DFT results

1. amorphous Si3N4 surface with 4.3 NH2 nm⁻² and 4.3 NH nm⁻², reaction [C4H7O2]* + Ru(EtCp)2 → EtCp* + [C4H7O2]Ru(EtCp) (Ru(EtCp)2 = bis(ethylcyclopentadienyl)ruthenium) at a full inhibitor layer of butanoic acid (bound by nPrCOOH + NH2* → C4H7O2* + NH3; 4.3 per nm²), less one molecule per cell,, lateral cell area: 1.16 nm²: HSE06-D3(BJ)//r2SCAN+rVV10 (remark: not checked against measurements; from a constrained structure, not a true saddle; its edge-sharing tetrahedra may be unusually reactive; one patch of a glass that a learned potential made; the slab has a lower form) transition-state energy (relative to the separated reactants) 4.88 eV, activation barrier (from the adsorbed state) 5.66 eV
2. amorphous SiO2 with 4.1 OH per nm², reaction O-H* + MoO2Cl2 → O-MoO2Cl* + HCl at a full inhibitor layer of ethanol (bound by EtOH + OH* → C2H5O* + H2O; 3.4 per nm²), 1.45 nm² cell: HSE06-D3(BJ)//r2SCAN+rVV10 (remark: not checked against measurements; one patch of a glass that a learned potential made; the slab has a lower form) transition-state energy (relative to the separated reactants) 0.67 eV, activation barrier (from the adsorbed state) 1.37 eV, reaction energy (from the separated reactants to the adsorbed products) 0.14 eV, reaction energy (from the separated reactants to the separated products) -0.03 eV
3. bare TiN(100), reaction [C6H4N3]* + Ru(tmm)(CO)3 → [C6H4N3]Ru(tmm)(CO)2* + CO (Ru(tmm)(CO)3 = tricarbonyl(trimethylenemethane)ruthenium) at a full inhibitor layer of benzotriazole (bound by benzotriazole → C6H4N3* + ½ H2; 5.0 per nm²), less one molecule per cell,, 1.78 nm² cell: r2SCAN+rVV10 (remark: not checked against measurements; from a constrained structure, not a true saddle) transition-state energy (relative to the separated reactants) 4.65 eV, activation barrier (from the adsorbed state) 5.09 eV
4. amorphous Al2O3 with 7.2 OH per nm², reaction O-H* + Ta(NMe2)5 → O-Ta(NMe2)4* + HNMe2 (Ta(NMe2)5 = pentakis(dimethylamido)tantalum), 1.11 nm² cell: rev-vdW-DF2//r2SCAN+rVV10 (remark: r2SCAN+rVV10 missed its lab check on barriers; one patch of a glass that a learned potential made; other bonds change too; the slab has a lower form) transition-state energy (relative to the separated reactants) -1.03 eV
5. clean ruthenium (0001) surface, reaction [C6H15O3Si]* + Ru(chd)(CO)3 → [C6H15O3Si]Ru(chd)(CO)2* + CO (Ru(chd)(CO)3 = tricarbonyl(1,3-cyclohexadiene)ruthenium) at a full inhibitor layer of trimethoxy(propyl)silane (bound by Si(nPr)(OMe)3 → SiC6H15O3* + ½ H2; 1.9 per nm²), lateral cell area: 1.57 nm²: rev-vdW-DF2//r2SCAN+rVV10 (remark: not checked against measurements) transition-state energy (relative to the separated reactants) 1.43 eV, activation barrier (from the adsorbed state) 2.01 eV, reaction energy (from the separated reactants to the adsorbed products) 1.19 eV, reaction energy (from the separated reactants to the separated products) 1.36 eV
6. hydrogenated amorphous silicon carbonitride (SiCN:H) with 39% H (modelled as Si36N22C28H54), reaction Si-CH3 + NH3 → Si-NH2 + CH4 of one molecule with one Si-CH3 bond, at one 1.87 Å bond picked as typical, with the attacked Si bonded to 1 N and 3 C, and the leaving C to 3 H and 1 Si at angles of 105°, 113° and 116° to the bond: rev-vdW-DF2 on r2SCAN+rVV10 geometries (remark: barely checked against measurements; the glass is a bond-switching model; probably about 0.2 eV too low, to judge by coupled cluster on molecules) transition-state energy (relative to the free gas and the empty glass) 2.21 eV, activation barrier (from the molecule's lowest state beside the bond) 0.85 eV
7. clean tungsten (110) surface, reaction Si(nPr)(OMe)3 → Si(nPr)(OMe)2* + OMe* (Si(nPr)(OMe)3 = trimethoxy(propyl)silane), lateral cell area: 1.13 nm²: r2SCAN+rVV10 (remark: this method missed its lab check on barriers) transition-state energy (relative to the separated reactants) -2.28 eV
8. native oxide of Co metal (wurtzite CoO(0001) model, 5.7 bridging OH groups per nm²), reaction C6H6N* + H2 → aniline + H* at a full inhibitor layer of aniline (bound by aniline + OH* → C6H6N* + H2O; 3.6 per nm²), lateral cell area: 1.40 nm²: r2SCAN+rVV10 (remark: this method missed its lab check on layers' densities and losses; the reference surface relaxed to a lower form; the surface rearranged as it relaxed) transition-state energy (relative to the separated reactants) 0.41 eV, reaction energy (from the separated reactants to the adsorbed products) 0.03 eV, reaction energy (from the separated reactants to the separated products) 1.06 eV, desorption energy of the gaseous product 1.03 eV
9. clean Si0.75Ge0.25(001)-(2×1) surface, pseudomorphically strained to Si (−1.0% strain), reaction AsH3(g) → AsH2* + H* (dissociative adsorption) at the two atoms of one dimer (bare Ge and bare Ge), 2.36 nm² slab cell: rev-vdW-DF2//r2SCAN+rVV10 (remark: r2SCAN+rVV10 missed its lab check on barriers; one random arrangement of the alloy) transition-state energy (relative to the separated reactants) 0.07 eV, reverse barrier 1.54 eV
10. amorphous Al3O3N, reaction Al-N + H2O → Al-OH + H-N of one molecule with one Al-N bond, at one 1.78 Å bond picked as typical, with the attacked Al bonded to 2 O and 2 N, and the leaving N to 4 Al at angles of 94°, 110° and 116° to the bond: rev-vdW-DF2 on r2SCAN+rVV10 geometries (remark: barely checked against measurements; a learned potential made the glass; other bonds change too; probably about 0.2 eV too low, to judge by coupled cluster on molecules; the search is unsure in glasses with a metal; the attacked bond doesn't fully break; a higher saddle may lie on the way) transition-state energy (relative to the free gas and the empty glass) 1.83 eV, activation barrier (from the molecule's lowest state beside the bond) 1.34 eV
11. clean copper (111) surface, reaction RuO4 → RuO3* + O* at a full inhibitor layer of pivalic acid (bound by tBuCOOH → C5H9O2* + ½ H2; 3.4 per nm²), less one molecule per cell,, lateral cell area: 1.48 nm²: optB88-vdW//r2SCAN+rVV10 (remark: not checked against measurements; the inhibitors move aside, over an unknown barrier) transition-state energy (relative to the separated reactants) -2.30 eV, activation barrier (from the adsorbed state) 0.90 eV, shift of the transition-state energy by the inhibitor (inhibited less uninhibited surface, each at its best site) -0.40 eV, reaction energy (from the separated reactants to the adsorbed products) -2.47 eV
12. a-Ta2O5 (4.7 OH/nm²), reaction HfI4 → HfI3* + I*, lateral cell area: 1.27 nm²: ωB97M-V//r2SCAN+rVV10 (remark: r2SCAN+rVV10 missed its lab check on barriers; a lower path may exist; one patch of a glass that a learned potential made; the saddle covers only part of the step; the slab has a lower form) transition-state energy (relative to the separated reactants) -2.01 eV